Simulation summary

LDA predicts that the (11-20) surface of Ge2SbAuTe5 (P3m1) (8.5 Å film) (remark: doubtful: it includes the strain energy of another functional's geometry) has a surface energy of 0.51 J/m2. PBE gives the (100) surface of LiFeP (P4/nmm) (3.7 Å film) (remark: doubtful) a work function φ of 4.03 eV. PBEsol gives ScAuO₂(10-10) surface (P6₃/mmc) (13.9 Å thick) an average distance from each atom to its closest neighbor of 2.034 Å, a vertical distance between the film's topmost and bottommost nuclei of 12.87 Å and a minimum nearest-neighbour distance of 1.994 Å. MACE-MPA-0 (machine-learned potential) predicts that HInO₂(100) surface (Pmn2₁) (8.2 Å thick) has a surface energy of 1.21 J/m2. PBEsol gives FeB-type titanium monosilicide(100) surface (6.5 Å thick) a work function φ of 3.04 eV. PBEsol predicts that the (11-20) surface plane of moncheite (platinum ditelluride) (6.1 Å thick) (remark: doubtful: it includes the strain energy of another functional's geometry) has a surface energy of 0.85 J/m2. optB88-vdW predicts that the (10-10) surface of Ta2NbN3 (P-62m) (18.0 Å film) has a work function φ of 4.64 eV. r2SCAN+SOC predicts that Ru₂ThB₂(001) surface (Fddd) (5.0 Å thick) has a work function φ of 3.15 eV. PET-OMAD-S (machine-learned potential) gives Ta₂ZrC₃(001) surface (Immm) (14.5 Å thick) a surface energy of 4.09 J/m2. PET-OMat-S (machine-learned potential) gives NaTl-type lithium aluminide(110) surface (6.7 Å thick) a surface energy of 0.73 J/m2. HSE06 gives HfNb₂O₆(001) surface (P4₂/mnm) (17.9 Å thick) (remark: doubtful: the cells may differ in a second way, such as a distortion that only some of them made, so their differences needn't come from the stated change) a computed smallest direct gap of 1.513 eV. SevenNet-l3i5 (machine-learned potential) predicts that ScInAl2O6 (R3) has a transverse elastic wave velocity in the polycrystal of 4.293 km/s and a Debye temperature from elastic constants of 653.9 K.